crystal	space group	functional	calculated band gap [eV]
TiSiO4	P2	r2SCAN0	6.86